DFT results

orthorhombic SnCdO₃, gap: HSE06, wavelength: 589, thickness: 500
functional: r2SCAN with independent particles and HSE06's gap, at 589 nm
index of refraction at λ = 589 nm (if hν is below the direct bandgap): 2.10
optical birefringence at λ = 589 nm (provided ħω is below the direct bandgap): 0.005

Tl₂CaP₂ (space group P6₃/mmc, no. 194)
functional: HSE06 hybrid DFT
calculated electronic band gap: 0.0 eV

double perovskite TiMgLa₂O₆(111) surface
functional: r2SCAN meta-GGA
remark: perhaps lowered by a distortion
surface energy: 1.2 J/m^2

Y4In3Ga(AsO4)8 (space group I-42m)
functional: B3LYP
calculated electronic band gap E_g with SOC included: 4.42 eV
ρ: 5.08 g/cm^3
signed distance to the hull of all other phases (positive above): 79 meV atom⁻¹